First-principles data

Compound	Symmetry	Case	Method	Remark	Result
Ti2CrN3	P-3m1	-	AM05	-	calculated band gap 0.0 eV
SnSi5C6	P3m1	-	PET-OMAD-S+D3(BJ) (machine-learned potential)	without LO-TO splitting	highest zone-center phonon 921 cm⁻¹
tetragonal Al2TiLa3O9	P4/mmm	-	DFT (LDA)	-	magnetic moment 0.0 μB per atom
Co3Ni3Cd2C2	P4mm	+1.5% biaxial strain in the (110) plane	PET-OMat-S (machine-learned potential)	-	volume 12 Å³ per atom